First-principles data

| Compound | Space group | Case | Method | Remark | ΔE_f [eV] |
|---|---|---|---|---|---|
| MoS3TeW | P3m1, #156 | neutral Mo-on-S antisite (site 3 of 3), vs. pure elements, 24 atoms/cell | LDA | doubtful: it includes the strain energy of another functional's geometry | 6.05 |
| GaAlN2 | P3m1 | neutral Ga interstitial, 36-atom cell, from the pure elements | PW91 | doubtful: it includes the strain energy of another functional's geometry | 9.30 |
| InN6Sc4Y | Cmmm, #65 | neutral missing N atom (site 1 of 4), vs. pure elements, 24 atoms/cell | SevenNet-l3i5 (machine-learned potential) | - | 1.80 |
| HfN3Ti2 | P-3m1, #164 | neutral missing Ti atom, vs. pure elements, 24 atoms/cell | MACE-MPA-0 (machine-learned potential) | - | 3.24 |
| GeO8SiZr2 | I-4, #82 | neutral Si-on-Zr antisite (site 1 of 2), vs. pure elements, 24 atoms/cell | r2SCAN | doubtful: it includes the strain energy of another functional's geometry | 7.26 |
| wurtzite CdTe | - | neutral H interstitial defect, 36-atom cell, Te-rich growth conditions | PET-OMAD-S (machine-learned potential) | - | 1.16 |
| W4Se5Te3 | Pm | neutral W-on-Te antisite (site 2 of 3), 24-atom cell, from the pure elements | rev-vdW-DF2 | - | 4.91 |
| orthorhombic CdP2 | - | neutral Li interstitial defect, 24-atom cell, P-rich growth conditions | PET-OMat-S (machine-learned potential) | - | -0.26 |
| Rh3Al | P63/mmc | neutral Al-on-Rh antisite, 24-atom cell, Rh-rich | PET-OMat-S (machine-learned potential) | - | 0.43 |
| Co3FeMnNi3 | R-3m, #166 | neutral Fe-on-Co antisite, vs. pure elements, 32 atoms/cell | SevenNet-0 (machine-learned potential) | - | -0.05 |
| O2Ru | P4_2/mnm, #136 | neutral O interstitial, 24-atom cell, O-rich growth conditions | SevenNet-0 (machine-learned potential) | - | 1.80 |
| spinel Hf3N4 | - | neutral missing N atom, 28-atom cell, N-rich growth conditions | PET-MAD-S 1.6+D3(BJ) (machine-learned potential) | - | 5.13 |
| InN3ScY | Imm2, #44 | neutral Sc-on-Y antisite, vs. pure elements, 30 atoms/cell | PBEsol | - | -0.27 |
| CdZn5 | P-6m2, #187 | neutral missing Zn atom (site 2 of 3), 24-atom cell, Cd-rich growth conditions | PBE | - | 0.16 |
| HfS4Sn | P-3m1, #164 | neutral S-on-Sn antisite, vs. pure elements, 24 atoms/cell | rSCAN | doubtful: it includes the strain energy of another functional's geometry | 3.40 |
| KO3Pd2 | R-3m, #166 | neutral missing Pd atom (6-fold site), vs. pure elements, 24 atoms/cell | PBEsol | - | 2.52 |